Calculations on TiAlIr2Co8 (P-4m2, no. 115) with r²SCAN (remark: doubtful) yield a density ρ of 10.67 g cm⁻³, an average nearest-neighbour interatomic distance of 2.452 Å, a mean interatomic distance between titanium and its 16 nearest neighbouring atoms of 2.775 Å and a mean interatomic distance between aluminum and its 16 nearest neighbouring atoms of 2.769 Å.